Computed values

Q: What does HSE06 hybrid DFT give for cobaltomenite (CoSeO3·2H2O)?
A: The high-frequency dielectric constant ε_∞ is 2.93, the refraction index is 1.71, the optical birefringence is 0.089, the reflectivity below the band gap is 0.069 and the electronic part of the polarisability (α_el) is 10.0 Å³ per formula unit.
Experimentally, it has a refractive index of 1.728 (cobaltomenite, at 589 nm, single value for biaxial crystal).

Task: estimate the HSE06 hybrid DFT result for hexagonal KNbS2 [P63/mmc, #194].
Answer: high-frequency dielectric constant ε_∞ 10.0, refraction index 3.17, optical birefringence 1.297, reflectivity below the band gap 0.271 and electronic part of the polarisability (α_el) 14.5 Å³ per formula unit

Task: estimate the HSE06 hybrid DFT result for alpha-KHF2 [I4/mcm].
Answer: high-frequency dielectric constant ε_∞ 1.84, refraction index 1.36, optical birefringence 0.025, reflectivity below the band gap 0.023 and electronic part of the polarisability (α_el) 2.77 Å³ per formula unit
When it is measured, the refractive index is 1.327 (at 589 nm, least principal value).

Task: estimate the r2SCAN meta-GGA result for SmMg2H7 [P41212].
Answer: high-frequency dielectric constant ε_∞ 5.77, ionic dielectric constant 15.1, refraction index 2.40, optical birefringence 0.033, reflectivity below the band gap 0.170 and electronic part of the polarisability (α_el) 13.2 Å³ per formula unit

Task: estimate the r²SCAN and HSE06 result for triclinic Gd4Zr3O12 [P-1, #2].
Answer: high-frequency dielectric constant ε_∞ 4.11, ionic dielectric constant 16.5, refraction index 2.03, optical birefringence 0.035, reflectivity below the band gap 0.115 and electronic part of the polarisability (α_el) 31.3 Å³ per formula unit

Q: What does HSE06 hybrid DFT give for tetragonal ZnInAlTe4 [I-4, #82]?
A: The high-frequency dielectric constant ε_∞ is 7.69, the refraction index is 2.77, the optical birefringence is 0.002, the reflectivity below the band gap is 0.221 and the electronic part of the polarisability (α_el) is 37.0 Å³ per formula unit.

Task: estimate the HSE06 hybrid DFT result for Ca2CoSbO6 [P21/c].
Answer: high-frequency dielectric constant ε_∞ 4.55, refraction index 2.13, optical birefringence 0.085, reflectivity below the band gap 0.131 and electronic part of the polarisability (α_el) 15.0 Å³ per formula unit

Task: estimate the r²SCAN+U and HSE06 result for cubic CuFeF6 [Fm-3m, #225] (remark: has imaginary modes).
Answer: high-frequency dielectric constant ε_∞ 3.52, refraction index 1.87, optical birefringence 0.000, reflectivity below the band gap 0.093, electronic part of the polarisability (α_el) 11.8 Å³ per formula unit and highest LO frequency of the IR-active modes 677 cm⁻¹

Q: What does r²SCAN+U and HSE06 give for rhombohedral VMoF6 [R-3, #148]?
A: The high-frequency dielectric constant ε_∞ is 2.70, the ionic dielectric constant is 2.77, the refraction index is 1.64, the optical birefringence is 0.029, the reflectivity below the band gap is 0.059 and the electronic part of the polarisability (α_el) is 9.12 Å³ per formula unit.

Q: What does HSE06 hybrid DFT give for tetragonal Cu2GaBSe4 [I-4, #82]?
A: The high-frequency dielectric constant ε_∞ is 7.76, the refraction index is 2.79, the optical birefringence is 0.013, the reflectivity below the band gap is 0.222 and the electronic part of the polarisability (α_el) is 25.5 Å³ per formula unit.

Task: estimate the HSE06 hybrid DFT result for monoclinic IrSb2 [P21/c, #14].
Answer: high-frequency dielectric constant ε_∞ 19.2, refraction index 4.38, optical birefringence 0.202, reflectivity below the band gap 0.395 and electronic part of the polarisability (α_el) 13.8 Å³ per formula unit

Q: What does HSE06 hybrid DFT give for trigonal BaCaFe4O8 [P-31m, #162]?
A: The high-frequency dielectric constant ε_∞ is 3.97, the refraction index is 1.99, the optical birefringence is 0.097, the reflectivity below the band gap is 0.110 and the electronic part of the polarisability (α_el) is 23.3 Å³ per formula unit.